When an O atom (bonded to 2 Ga and 1 Zn; to 1 In, 1 Ga and 1 Zn without the defect; 2.17 Å from the defect) at an O vacancy (charge +2; the missing O was bonded to 1 Ga and 2 Zn; nearest metals Zn at 2.2 Å, Ga at 2.3 Å, Zn at 2.5 Å, Zn at 3.1 Å and Ga at 3.7 Å) in low-density non-crystalline InGaZnO4 (mass density 5.53 g/cm³) is calculated with r2SCAN (remark: not checked against measurements; a learned potential made the glass; without the cell's charged background, about 0.2 eV higher per unit of positive charge; with the core hole its sign may differ), the initial-state O 1s binding-energy shift (relative to its element's mean in the defect-free film) is 0.61 eV and the initial-state O 1s binding-energy shift (relative to the same atom without the defect) is 1.08 eV.